{"compound": "tetragonal AsCoTa4", "space_group": "P4/mcc", "method": "DFT (r2SCAN)", "⟨q_Bader⟩(Ta) [e]": 0.67, "⟨q_Bader⟩(Co) [e]": -1.41, "⟨q_Bader⟩(As) [e]": -1.26}
{"compound": "CsKLiBr3", "space_group": "Cmcm", "method": "r²SCAN+rVV10", "⟨q_Bader⟩(Cs) [e]": 0.85, "⟨q_Bader⟩(K) [e]": 0.83, "⟨q_Bader⟩(Li) [e]": 0.90, "⟨q_Bader⟩(Br) [e]": -0.86}
{"compound": "rhombohedral LiO6Sc2Ta", "space_group": "R3", "method": "DFT (r2SCAN)", "⟨q_Bader⟩(Li) [e]": 0.91, "⟨q_Bader⟩(Sc) [e]": 2.12, "⟨q_Bader⟩(Ta) [e]": 2.96, "⟨q_Bader⟩(O) [e]": -1.35}
{"compound": "tetragonal BiNNd2", "space_group": "P4/nmm", "method": "r²SCAN+rVV10", "⟨q_Bader⟩(Nd) [e]": 1.70, "⟨q_Bader⟩(Bi) [e]": -1.60, "⟨q_Bader⟩(N) [e]": -1.81}
{"compound": "ScMgPt2", "space_group": "Cmmm", "method": "DFT (r2SCAN)", "⟨q_Bader⟩(Sc) [e]": 1.67, "⟨q_Bader⟩(Mg) [e]": 1.62, "⟨q_Bader⟩(Pt) [e]": -1.65}
{"compound": "Y2IrZnC", "space_group": "P4/mmm", "method": "DFT (r2SCAN)", "⟨q_Bader⟩(Y) [e]": 1.71, "⟨q_Bader⟩(Ir) [e]": -0.95, "⟨q_Bader⟩(Zn) [e]": -1.03, "⟨q_Bader⟩(C) [e]": -1.44}
{"compound": "C6H6NO8PrS", "space_group": "P-1", "method": "r²SCAN+rVV10", "⟨q_Bader⟩(N) [e]": -0.71, "⟨q_Bader⟩(H) [e]": 0.31, "⟨q_Bader⟩(Pr) [e]": 2.39, "⟨q_Bader⟩(C) [e]": 0.44, "⟨q_Bader⟩(O) [e]": -1.28, "⟨q_Bader⟩(S) [e]": 4.08}
{"compound": "orthorhombic Ir3Ru5", "space_group": "Cmmm", "method": "DFT (r2SCAN)", "⟨q_Bader⟩(Ru) [e]": 0.19, "⟨q_Bader⟩(Ir) [e]": -0.31}